Calculated properties

Task: estimate the r²SCAN+rVV10 result for a neutral Na antisite on the K site (NaK) (next to 4 As, 4 K and 3 Na) in RbK₃Na₂As₂ (P3m1, No. 156) (32-atom supercell, referenced to the pure elements).
Answer: formation energy 0.1 eV

Q: What does PBEsol+DMFT give for ZrCoSi(010) (Pnma, No. 62) (t_film = 7.6 Å)?
A: The theoretical bandgap energy is 0.0 eV.

Q: What does MS0 give for a nanosheet of VSnS₂Se₂ (P2/m, No. 10) (1-layer-thick film)?
A: The workfunction is 5.7 eV.

Q: What does PBEsol give for Sn₂HgS₃(001) (I4/mmm, No. 139) (t_film = 17.7 Å)?
A: The near-Fermi-level density of states (DOS, window half-width ≈ 0.2 eV) is 0.210 states/eV per atom.

Q: What does r2SCAN give for substitutional Si on the As site (SiAs) (5-fold site) in Sr₂Pd₄PAs₃ (P4̄m2, No. 115) (1 of 12 replaced)?
A: The unit-cell edge length a is 4.422 angstrom, the c is 9.975 angstrom, the avg. dopant–NN distance (5 neighbors) is 2.418 angstrom and the atomic volume change ΔΩ/Ω_0 is -0.297 %.

Q: What does MACE-MPA-0 (machine-learned potential) give for ScHfCuGa(110) (F4̄3m, No. 216) (t_film = 6.9 Å)?
A: The E_surf is 1.3 J/m².

Task: estimate the HSE06 result for substitutional I on the Se site (ISe) (site 1 of 3) in Cd₅HgSe₃Te₃ (P3m1, No. 156) (1 of 9 replaced).
Answer: theoretical largest energy gap near the Fermi level 0.433 eV and theoretical gap between the highest occupied and lowest unoccupied levels 0.000 eV

Task: estimate the mBEEF result for the (001) surface of NbIrB3 (Cmcm) (9.5 Å film).
Answer: near-Fermi-level density of states (DOS, window half-width ≈ 0.2 eV) 0.218 states/eV per atom

Task: estimate the r2SCAN result for a neutral Ac vacancy (next to 1 N and 3 O) in Ac2NOCl (P3m1) (30-atom cell, from the pure elements).
Answer: formation energy 8.6 eV

Q: What does optB86b-vdW give for the (100) surface of IrSnSe (P21/c) (11.8 Å film) (remark: doubtful: it includes the strain energy of another functional's geometry)?
A: The E_surf is 1.3 J/m².

Q: What does r2SCAN give for a neutral Mn antisite on the Al site (MnAl) (12-fold site) in Mn₂CoAl₃ (P4/mmm, No. 123) (24 atoms per supercell)?
A: The near-Fermi-level density of states (DOS, window half-width ≈ 0.4 eV) is 0.494 states/eV per atom, the DOS spin polarization near E_F is -35.79 %, the net μ_spin per cell is 25.55 μ_B and the largest atomic spin magnetic moment is 3.662 μ_B.

Q: What does HSE06+BSE give for a (100) film of SrB2C2 (about 8 Å thick ({110} on the underlying tetragonal axes))?
A: The binding energy E_bind of the lowest momentum-direct exciton is 0.918 eV and the lowest optically allowed excitonic transition energy is 1.464 eV.

Task: estimate the r2SCAN result for a neutral vacant Sc site (VSc) in Sc₂IrCu (Fm3̄m, No. 225) (32 atoms per supercell).
Answer: near-Fermi-level density of states (DOS, window half-width ≈ 0.4 eV) 0.561 states/eV per atom

Task: estimate the BEEF-vdW result for substitutional Ru on the Fe site (RuFe) (next to 6 Fe and 6 Ni) in Fe₂PtNi₅ (R3m, No. 160) (Ru doping level: 25%).
Answer: near-Fermi-level density of states (DOS, window half-width ≈ 0.4 eV) 1.292 states/eV per atom, DOS spin polarization near E_F -49.87 %, net μ_spin per cell 14.34 μ_B and largest atomic spin magnetic moment 2.761 μ_B

Task: estimate the PBEsol result for substitutional Zn on the Mn site (ZnMn) in LaYMn₄Si₄ (P4/mmm, No. 123) (1 of 12 replaced).
Answer: near-Fermi-level density of states (DOS, window half-width ≈ 0.4 eV) 0.644 states/eV per atom, DOS spin polarization near E_F -11.58 %, net μ_spin per cell 18.66 μ_B and largest atomic spin magnetic moment 2.045 μ_B

Task: estimate the r²SCAN+D3(BJ)-ATM result for Ag₃SiTe₄(100) (I4̄2m, No. 121) (t_film = 15.4 Å).
Answer: E_surf 0.5 J/m²

Task: estimate the r²SCAN+SOC result for InAl₄N₅ (I4̄, No. 82).
Answer: mean atomic volume 11 A^3/atom

Q: What does r2SCAN give for epsilon-Fe₅Al₈?
A: The formation enthalpy is -0.2 eV per atom.

Task: estimate the HISS result for CrRh(110) (P4/mmm, No. 123) (t_film = 7.4 Å).
Answer: near-Fermi-level density of states (DOS, window half-width ≈ 0.2 eV) 0.417 states/eV per atom, DOS spin polarization near E_F 53.58 % and largest atomic spin magnetic moment 4.000 μ_B

Q: What does HISS give for Zn₂SnSiAs₄(100) (I4̄2m, No. 121) (t_film = 11.4 Å)?
A: The theoretical E_g (direct) is 1.252 eV.

Task: estimate the PET-OMat-S (machine-learned potential) result for a neutral As antisite on the Ga site (AsGa) (next to 2 P and 2 Sb) in Ga₄PAsSb₂ (Pmm2, No. 25) (32-atom supercell, referenced to the pure elements).
Answer: formation energy 1.3 eV

Task: estimate the HSE12 result for a nanosheet of HfTiSe₄ (C2/m, No. 12) (1-layer-thick film).
Answer: theoretical E_g (direct) 0.858 eV

Q: What does HSE06 give for the (11-20) surface of CrIr2Pd (R-3m) (5.4 Å film)?
A: The workfunction is 5.1 eV.

Task: estimate the PBEsol result for Pt₂NiSi₄(112̄0) (R3̄m, No. 166) (t_film = 9.4 Å).
Answer: E_surf 1.5 J/m²